First-principles data

[r2SCAN+rVV10] rock salt-type HfN(001)/La(111) interface: ideal work of separation (W_sep) = 2.34 J/m^2, work of adhesion (capped at twice the metal surface energy) = 1.70 J/m^2, Young's contact angle = 0 deg, interfacial distance = 2.65 Å